We ran r2SCAN molecular dynamics on the recoil ejection of W from the surface of Cl/W(110) at a coverage of 4.7 atoms/nm² (θ = 0° kick along the outward normal to W, 13.31 eV, anchored by 10 W-W and 2 W-Cl bonds, 1.83 Å below the highest atom, 0.85 nm² cell, 0 K, single trajectory) and found that its height of the W atom above its initial position at 158.46 fs is 3.53 Å, its height of the W atom above its initial position at 203.11 fs is 4.04 Å, its height of the W atom above its initial position at 252.23 fs is 4.50 Å, its height of the W atom above its initial position at 314.75 fs is 5.02 Å and its height of the W atom above its initial position at 377.26 fs is 5.51 Å.